Computed values

* Zn<sub>5</sub>STe<sub>4</sub> (I-4): HSE06 absorption edge at α = 10 μm⁻¹ 3.383 eV, 589 nm reflectivity 22.69 %, refractive index at a wavelength of 589 nm 2.819, imaginary refractive index (589 nm) 0.002, refractive index at a wavelength of 193 nm 1.925, imaginary refractive index (193 nm) 2.165
* HfZrMo4O16 (C2), +1% biaxial strain in the (001) plane, other dimensions held: HSE06 absorption edge at α = 10 μm⁻¹ 4.699 eV, 589 nm reflectivity 14.54 %, refractive index at a wavelength of 589 nm 2.233, imaginary refractive index (589 nm) 0.000, refractive index at a wavelength of 193 nm 2.316, imaginary refractive index (193 nm) 1.464
* thortveitite-type Sc<sub>2</sub>Ge<sub>2</sub>O<sub>7</sub> (C2/m), at a pressure of 3 GPa: BEEF-vdW absorption edge at α = 10 μm⁻¹ 4.813 eV, 589 nm reflectivity 11.21 %, refractive index at a wavelength of 589 nm 2.007, imaginary refractive index (589 nm) 0.000, refractive index at a wavelength of 193 nm 2.269, imaginary refractive index (193 nm) 1.024 [observed: Sc2Ge2O7 (C2/m) at ambient pressure: refractive index = 1.847]
* CdI<sub>3</sub> (C2), +2.4% (100) biaxial strain, out-of-plane dimension fixed: r2SCAN+rVV10 absorption edge at α = 10 μm⁻¹ 2.537 eV, 589 nm reflectivity 19.66 %, refractive index at a wavelength of 589 nm 2.593, imaginary refractive index (589 nm) 0.002, refractive index at a wavelength of 193 nm 2.044, imaginary refractive index (193 nm) 0.870